Formula	Symmetry	System	Theory	Result
hexagonal ordered Zr$_{0.5}$Ti$_{0.5}$B$_2$	P6/mmm	superlattice with 2/2 periodicity	WC	mean density of states in a window of roughly ±0.4 eV centred on E$_F$ 0.116 states/eV per atom
Ba2Au4AlGaGe2	C222	-	PBEsol	mean density of states in a window of roughly ±0.4 eV centred on E$_F$ 0.464 states/eV per atom; maximum phonon frequency at Γ (simulation cell) 241.2 cm^-1; mixing energy relative to BaAu$_2$GaGe and BaAu$_2$AlGe in the I$\bar{4}$m2 structure -1.183 meV atom⁻¹
monoclinic In$_2$AlGaN$_3$As	Cm	-	HSE06	mean density of states in a window of roughly ±0.4 eV centred on E$_F$ 0.091 states/eV per atom
W3TaSi2C6	P3m1	-	HSE06	mean density of states in a window of roughly ±0.4 eV centred on E$_F$ 0.370 states/eV per atom
monoclinic Hf$_3$Zr$_3$As$_3$P$_2$N	Cm	-	N12	mean density of states in a window of roughly ±0.4 eV centred on E$_F$ 0.173 states/eV per atom; mixing energy relative to HfZrAsP and HfZrAsN in the R3m structure 37.09 meV atom⁻¹
tetragonal Sr$_4$IrAu	P4/mmm	-	r2SCAN	mean density of states in a window of roughly ±0.4 eV centred on E$_F$ 0.339 states/eV per atom
trigonal GaAl$_5$N$_3$As$_3$	P3m1	-	PBEsol+D3(BJ)	mean density of states in a window of roughly ±0.4 eV centred on E$_F$ 0.096 states/eV per atom
tetragonal ZrCo$_2$Al	I4/mmm	-	PBEsol	mean density of states in a window of roughly ±0.4 eV centred on E$_F$ 0.591 states/eV per atom; spin polarisation near the Fermi level 32.74 %; maximum local spin moment 0.574 Bohr magnetons